First-principles data

| crystal | symmetry | case | method | remark | result | experimental value |
|---|---|---|---|---|---|---|
| hexagonal Fe3Pt3SbAs2 | P-62m | - | PBE | - | volume 15.7 Å³/atom | - |
| tetragonal MgZrRuIn(1 1 0) slab | P4mm | 4.6 Å slab | PBEsol | - | density of states within about 0.2 eV of the Fermi level 0.701 states/eV per atom | - |
| rhombohedral Sc2GaAlO6 | R3 | Pb incorporated on the Sc sublattice (site 1 of 2), 1-in-8 replacement | r2SCAN | - | net spin moment of the cell 1 μB; largest spin moment on one atom 0.215 μB | - |
| cubic AuGa2 | Fm-3m | Sn incorporated on the Ga sublattice, 1-in-16 replacement | r2SCAN | doubtful | density of states within about 0.4 eV of the Fermi level 0.281 states/eV per atom | - |
| orthorhombic TiSi | Pnma | Zn incorporated on the Si sublattice, 6.25% Zn doping, +2.4% biaxial strain in the (100) plane | PBE | - | density of states within about 0.4 eV of the Fermi level 0.478 states/eV per atom | - |
| S phase (MgCuAl2) | - | neutral Al self-interstitial, 32-atom supercell, elemental reference states | PBE | doubtful: it includes the strain energy of another functional's geometry | defect formation energy 2.15 eV | - |
| rhombohedral FePd(11-20) slab | R-3m | 8.1 Å slab | PBEsol | - | calculated band gap 0.00 eV | - |
| alpha-MoTe2 | - | 2D sheet, 1-layer | rVV10 | - | cleavage energy 0.46 J/m2 | - |
| In | Fm-3m | (001) surface, 7.2 Å film | PBE | - | density of states within about 0.2 eV of the Fermi level 0.552 states/eV per atom | - |
| cubic Cs2NaScF6(1 1 0) slab | Fm-3m | 9.1 Å slab | LDA | - | electron affinity 2.04 eV | - |
| trigonal GaAl5P6 | P3m1 | - | HSE03 | - | calculated widest gap near the Fermi level 2.265 eV; calculated gap between filled and empty levels 2.265 eV | - |
| CaGeN2 | I-42d | (110) surface, 5.7 Å film | HSE06@PBE | - | ionization energy 5.20 eV | - |
| hexagonal Ti3Se4(0001) slab | P6_3/m | 7.1 Å slab | PBE | - | work function 4.61 eV | - |
| tetragonal Li2PdH4(1 0 1) slab | I4/mmm | 14.7 Å slab | HSE06 | - | calculated smallest direct gap 3.032 eV | - |
| hexagonal La2O3 | P-3m1 | neutral Cu at an interstitial site, biaxially strained by +2% in the (0001) plane, cell of 30 atoms | HSE06 | - | calculated widest gap near the Fermi level 2.784 eV; calculated gap between filled and empty levels 0.930 eV; largest spin moment on one atom 0.193 μB | undoped La2O3 (P-3m1): band gap 5.5 eV |
| MgZn3O4 | Cm | neutral Zn vacancy (site 1 of 3), under -2.4% of biaxial strain in the (11-20) plane, 32-atom cell, from the pure elements | PET-OMat-S (machine-learned potential) | - | defect formation energy 5.24 eV | - |
| ZrTiN2 | P4/mmm | (110) surface, 4.5 Å film | PBEsol | - | density of states within about 0.2 eV of the Fermi level 0.544 states/eV per atom | - |
| tetragonal BN | I-4m2 | O incorporated on the N sublattice, (001)-oriented, in-plane biaxial strain of -2%, 1 of 16 sites doped | PBE | - | calculated widest gap near the Fermi level 3.639 eV; calculated gap between filled and empty levels 0.000 eV | undoped BN (hexagonal, P63/mmc): band gap 6.4 eV (approximate) |
| baddeleyite (ZrO2) | - | (0 1 0)-oriented surface, 5.2 Å slab | LDA | doubtful: it includes the strain energy of another functional's geometry | surface energy 2.70 J/m2 | ZrO2 (monoclinic, P21/c): mean surface energy 3.4 J/m² (surface enthalpy, anhydrous surface, averaged over facets, calorimetry on nanoparticles) |
| orthorhombic MgIn2Sn | Cmmm | - | r2SCAN | - | volume 24.9 Å³/atom | - |
| tetragonal Sr2TiMnO6 | I4/m | neutral Ti vacancy, 40-atom supercell | LDA | - | mean outward shift of the defect site's first shell of neighbours 0.136 Å; largest shift of a host atom 0.145 Å | - |
| GeSb2SeTe3 | - | neutral Se vacancy in a sheet, 28-atom supercell | LDA | doubtful | ionization energy 4.44 eV | - |
| orthorhombic TaTi3Si4 | Pmmm | neutral H at an interstitial site, 32-atom supercell, elemental reference states | vdW-DF-C09 | doubtful: it includes the strain energy of another functional's geometry | defect formation energy 0.63 eV | - |
| cubic BaSrZrTiO6 | F-43m | - | PBE+U | - | bulk modulus 158 GPa | - |
| monoclinic Al6SbP2As3 | Cm | - | r2SCAN | doubtful: it includes the strain energy of another functional's geometry | energy of formation -0.58 eV/atom | - |
| tetragonal CaBiS2F | P4/nmm | 2D sheet, 2L | PBE+D3(BJ) | - | mean distance to the nearest neighbour 2.507 Å; height between the outermost atoms 24.58 Å; mean spacing of the layers 13.75 Å | - |
| TiWNi4 | C2/m | (100) surface, 15.7 Å film | PET-OMat-S (machine-learned potential) | - | surface energy 2.44 J/m2 | - |
| Te-I(10-11) slab | - | 14.8 Å slab | PBEsol | - | work function 5.22 eV | Te (P3121): work function 4.98 eV |
| monoclinic ordered Ge0.5Si2.5N4 | Pm | - | r2SCAN+D3(BJ) | - | calculated widest gap near the Fermi level 4.765 eV; calculated gap between filled and empty levels 4.765 eV | - |
| orthorhombic TiAl3 | Cmmm | - | revTPSS | - | density of states within about 0.4 eV of the Fermi level 0.557 states/eV per atom | - |
| cubic Li3Au | Fm-3m | neutral Au vacancy, supercell of 32 atoms, under gold-rich conditions | rSCAN | doubtful: it includes the strain energy of another functional's geometry | defect formation energy 1.93 eV | - |
| AgPt3Au2 | C2 | - | PBEsol | - | density of states within about 0.4 eV of the Fermi level 0.797 states/eV per atom; energy of mixing from Ag2Au and Pt2Au in the C2/c structure -10.24 meV/atom | - |